First-principles data

formula; symmetry; case; theory; remark; result
(11-20) InNi2Y surface; R-3m, No. 166; 6.6 Å slab; HLE17; -; near-Fermi-level density of states (DOS, window half-width ≈ 0.2 eV) 0.691 states/eV per atom
(110) InAu4Sc5 surface; P4/mmm, No. 123; 9.5 Å slab; PBEsol; -; near-Fermi-level density of states (DOS, window half-width ≈ 0.2 eV) 0.860 states/eV per atom
Ni2Cu2Al3; R3m; (11-20) surface, 5.4 Å film; HSE06; -; near-Fermi-level density of states (DOS, window half-width ≈ 0.2 eV) 0.308 states/eV per atom
(010) AlCo2Zr2 surface; Immm, No. 71; 15.6 Å slab; r2SCAN; -; near-Fermi-level density of states (DOS, window half-width ≈ 0.2 eV) 0.785 states/eV per atom
(100) MoWNb surface; C2/m, No. 12; 7.8 Å slab; HISS+SOC; -; near-Fermi-level density of states (DOS, window half-width ≈ 0.2 eV) 0.640 states/eV per atom
(110) Pd2ScLa surface; P4/mmm, No. 123; 11.9 Å slab; MGGAC; -; near-Fermi-level density of states (DOS, window half-width ≈ 0.2 eV) 0.885 states/eV per atom
AlZn2Ba; R3m, No. 160; -; sX-LDA; -; "near-Fermi-level density of states (DOS, window half-width ≈ 0.2 eV) 0.630 states/eV per atom; average Fermi velocity 4.752 10⁵ m/s"
(100) Sn2Ru2Mg surface; P4/mbm, No. 127; 11.2 Å slab; r2SCAN; -; near-Fermi-level density of states (DOS, window half-width ≈ 0.2 eV) 0.602 states/eV per atom
(100) IrMgGe surface; P4/nmm, No. 129; 12.2 Å slab; HSE06; -; near-Fermi-level density of states (DOS, window half-width ≈ 0.2 eV) 0.342 states/eV per atom
(0001) Co4Fe3Ge2 surface; P-3m1, No. 164; 7.4 Å slab; PBEsol; -; "near-Fermi-level density of states (DOS, window half-width ≈ 0.2 eV) 0.334 states/eV per atom; spin polarisation in the vicinity of the Fermi level 21.17 %; maximum spin magnetic moment on a single atom 2.940 μ_B"
MgAl2B6; -; (10-10) film, about 14 Å thick ({11-20} on the underlying hexagonal axes), with Ga for the outermost Al; LDA; -; near-Fermi-level density of states (DOS, window half-width ≈ 0.2 eV) 0.179 states/eV per atom
(100) scandium digermanide surface; Cmcm, No. 63; 5.8 Å slab; r2SCAN; -; near-Fermi-level density of states (DOS, window half-width ≈ 0.2 eV) 0.767 states/eV per atom
(110) Mn2NbHf surface; Fm-3m, No. 225; 6.5 Å slab; r2SCAN; -; "near-Fermi-level density of states (DOS, window half-width ≈ 0.2 eV) 0.873 states/eV per atom; spin polarisation in the vicinity of the Fermi level -41.99 %; maximum spin magnetic moment on a single atom 2.863 μ_B"
(10-10) AgPt surface; P-3m1, No. 164; 9.6 Å slab; PBEsol; doubtful: the cells may differ in a second way, such as a distortion that only some of them made, so their differences needn't come from the stated change; near-Fermi-level density of states (DOS, window half-width ≈ 0.2 eV) 0.746 states/eV per atom
(100) YLaSbO2 surface; I4mm, No. 107; 3.9 Å slab; PBEsol; -; near-Fermi-level density of states (DOS, window half-width ≈ 0.2 eV) 0.407 states/eV per atom
(001) CoMg4 surface; C2/c, No. 15; 11.7 Å slab; r2SCAN; -; "near-Fermi-level density of states (DOS, window half-width ≈ 0.2 eV) 0.467 states/eV per atom; spin polarisation in the vicinity of the Fermi level -6.92 %; maximum spin magnetic moment on a single atom 1.361 μ_B"
(101) CuAu4 surface; I4/mmm, No. 139; 5.7 Å slab; SOGGA; -; near-Fermi-level density of states (DOS, window half-width ≈ 0.2 eV) 0.302 states/eV per atom
(10-10) Cu4Ca2SiGe surface; P-3m1, No. 164; 10.6 Å slab; r2SCAN; doubtful; near-Fermi-level density of states (DOS, window half-width ≈ 0.2 eV) 0.407 states/eV per atom
(11-20) NiSrGe2 surface; R-3m, No. 166; 4.0 Å slab; r2SCAN+rVV10; -; near-Fermi-level density of states (DOS, window half-width ≈ 0.2 eV) 0.732 states/eV per atom
(11-20) C40 titanium disilicide surface; P6_222, No. 180; 3.9 Å slab; PBEsol; -; near-Fermi-level density of states (DOS, window half-width ≈ 0.2 eV) 0.765 states/eV per atom
(10-10) Al3AuY3Ge2 surface; P-62m, No. 189; 12.1 Å slab; r2SCAN; doubtful; near-Fermi-level density of states (DOS, window half-width ≈ 0.2 eV) 0.440 states/eV per atom
(11-20) Ni3Pt2Co2 surface; R-3m, No. 166; 3.9 Å slab; PBEsol; -; "near-Fermi-level density of states (DOS, window half-width ≈ 0.2 eV) 1.584 states/eV per atom; maximum spin magnetic moment on a single atom 2.028 μ_B"
CrMoV2; Fm-3m, No. 225; -; PBEsol; -; "near-Fermi-level density of states (DOS, window half-width ≈ 0.2 eV) 0.796 states/eV per atom; average Fermi velocity 5.363 10⁵ m/s; Voigt–Reuss–Hill shear modulus 67.39 GPa; Young's modulus (Voigt–Reuss–Hill average) 184.7 GPa; elastic stiffness constant C11 402.5 GPa; elastic stiffness constant C12 155.8 GPa"
(110) IrMo surface; P4/mmm, No. 123; 9.7 Å slab; r2SCAN+D3(BJ)-ATM; -; near-Fermi-level density of states (DOS, window half-width ≈ 0.2 eV) 0.879 states/eV per atom